Calculated properties

When the aqueous oxidation of the Si-P bond of SiH2(OH)-PH2 (a cluster model of phosphorus-doped silicon) by peracetic acid (stepwise oxidative pathway, 1 M etchant, 3 added explicit waters) is calculated with ωB97M-V/C-PCM//B3LYP-D4 (remark: this method missed its lab check; no saddle was found, so a constrained structure stands in for it), the Gibbs free energy change from the isolated reactants to the third transition state (coupled Si-O cleavage and H transfer) at 25 °C is -253.8 kJ mol⁻¹.
When the breaking of the Si-O bond in a cluster model of SiO2, SiF3-OSi(OSiH3)3, by HF with H3O⁺ participation in the aqueous phase (explicit solvation by 3 extra waters, 1 molar etchant in preassociated form, associative channel) is calculated with LC-ωPBE-D3(BJ)/SMD//B3LYP-D4 (remark: this method missed its lab check; in ωB97M-V/SMD it lies below a neighboring minimum, so is no barrier from that side), the G(TS3, H transfer) − G(isolated reactants) at 25 °C is 23.3 kJ mol⁻¹.
We ran ωB97M-V/C-PCM//B3LYP-D4 on the aqueous cleavage of the Si-F bond of Si(OSiH3)3-F (a cluster model of fluorinated SiO2) by water (+3 explicit H2O, pure H2O, associative) (remark: this method missed its lab check; in ωB97M-V/SMD it lies below a neighboring minimum, so is no barrier from that side) and found that its G(TS3, H transfer) − G(isolated reactants) at 25 °C is 63.5 kJ mol⁻¹.
When HF2⁻ attack on a MoO2(OH)-OMoO2OH cluster representing MoO3 with Mo–O bond rupture in aqueous medium (plus 3 explicit H2O, etchant conc. 1 M, route beginning with attachment of the incoming group to the metal) is calculated with PBE0-D3(BJ)/SMD//B3LYP-D4 (remark: this method missed its lab check; in ωB97M-V/SMD it lies below a neighboring minimum, so is no barrier from that side; includes the metal's uptake of water; the metal may hold too few waters; forms with a further bridge, which can be much lower, were left out), the Gibbs energy ΔG of the Mo–O bond-breaking transition state TS3 at 25 °C referenced to infinitely separated reactants is -8.7 kJ mol⁻¹.